Computed values

Formula  Symmetry  Case  Method  Remark  Result
Ta2Ag2P3Cl3  Amm2  -  WC  -  E_f -0.5 eV/atom
CdZn2Ca3S3Se3  P31m  -  RPBE  doubtful  harmonic mean of the directional hole effective masses 0.389 m_0
ScInSTe2  -  2D slab, ε_biax = -1% in plane  DFT (PBEsol)  -  mean distance to the closest neighbouring atom 2.728 Å; thickness between the outermost atoms 6.569 Å; min. Te–1NN distance 2.799 Å; largest Te–ligand distance in the first coordination shell 3.074 Å
Sc2CdS4  I-4  -  DFT-LDA  -  volumetric mass density 3.200 g/cm3; mean distance to the closest neighbouring atom 2.426 Å; unit-cell edge length a 5.544 Å; lattice parameter c 11.16 Å; mean distance between the scandium site and the 4 closest atoms 2.414 Å
VTaO5  Cmcm  at 6 GPa  DFT-LDA  -  calculated lowest direct bandgap 1.214 eV
HfSi2  Fddd  -  DFT-LDA  -  density of electronic states g(E) within roughly 0.2 eV on either side of the Fermi level 0.298 states/eV per atom
SnCd4SiO8  I-4  uniaxially strained by -1.5% along [001]  DFT (PBE)  -  volume 15 Å^3/atom
SnGeSe4  P-3m1  -  PBE+D3(BJ)  -  volume 24 Å^3/atom
VMoS4  P-3m1  uniaxially strained by +1% along [1-100]  DFT-LDA  -  calculated band gap 0.0 eV
Ti7TaSi8  Pmmm  -  DFT (PBEsol)  -  volumetric mass density 5.356 g/cm3; mean distance to the closest neighbouring atom 2.603 Å; unit-cell edge length a 3.581 Å; cell length b 7.578 Å; lattice parameter c 8.462 Å; mean distance between the tantalum site and the 12 closest atoms 2.761 Å
In2Ga2P3As  R3m  -  optB88-vdW  doubtful: it includes the strain energy of another functional's geometry  E_f -0.3 eV/atom
AlCoPtNi  Pmmm  -  PET-OMat-S (machine-learned potential)  -  lowest optical phonon frequency at Γ (imaginary shown as negative) 119.8 cm-1